Bi5V2O12 [C2]; r2SCAN+U; formation energy from the elements: -1.72 eV atom⁻¹
CuPt-ordered AlGaAs2, (10-11) surface plane; DFT-r2SCAN (remark: may be polar); surface energy σ: 1.00 J/m^2
ilmenite-type zinc metasilicate; the RPA on formation and cohesion (on r2SCAN's orbitals); atomisation energy per atom within the random phase approximation (RPA): 5.04 eV atom⁻¹; RPA formation energy: -2.46 eV atom⁻¹ [lab value: ZnSiO3 (phase not stated): formation enthalpy = -1260 kJ/mol (298 K)]
monoclinic GaBiO4 [P2/c], (111) surface plane; DFT-r2SCAN; surface energy σ: 0.91 J/m^2
Cs2Te2 [Pbam]; r2SCAN+rVV10; V/N: 43.8 Å³/atom
orthorhombic perovskite calcium ruthenium trioxide; DFT-r2SCAN; modulus of rigidity: 83 GPa; elastic modulus: 218 GPa
orthorhombic AlMnY [Imma], (031) surface plane; DFT-r2SCAN; surface energy σ: 1.46 J/m^2
rhombohedral Cd2AgLi6 [R-3m], (10-11) surface plane; DFT-r2SCAN; surface energy σ: 0.66 J/m^2